{"formula": "Zn(11-20) surface", "sg": "P6_3/mmc", "case": "slab t = 15.7 Å, (1×1) relaxed, layer spacing at cut d = 1.30 Å", "xc": "r2SCAN", "remark": "may depend on the slab's thickness", "electron work function [eV]": 4.1, "experiment": "Zn (hcp, P63/mmc): work function 4.3 eV"}
{"formula": "Pt", "sg": "Fm-3m", "case": "(301) surface, unreconstructed, vicinal to (100)", "xc": "LDA on rescaled PBEsol geometries", "remark": "not checked against measurements", "electron work function [eV]": 5.8, "experiment": "Pt (Fm-3m): work function 5.3 eV (in vacuum)"}
{"formula": "one layer of pseudomorphic Ru on W(110)", "xc": "PBEsol", "remark": "the clean slab's structure differs between functionals; the added element's arrangement is assumed", "electron work function [eV]": 4.5}
{"formula": "CoSi2(597) surface", "case": "fluorite-type, no reconstruction, stoichiometric stepped surface with (111) terraces ending in a full Si-Co-Si layer, edge termination ranked second in stability by PBEsol at the midpoint of the chemical potential range, minimum coordination number 5 (on Si)", "xc": "PBEsol", "remark": "not checked against measurements", "electron work function [eV]": 5.0}
{"formula": "Ni(401) surface", "sg": "Fm-3m", "case": "stepped surface with (100) terraces, unreconstructed", "xc": "LDA on rescaled PBEsol geometries", "remark": "not checked against measurements", "electron work function [eV]": 5.1, "experiment": "Ni (Fm-3m): work function 5.1 eV (approximate)"}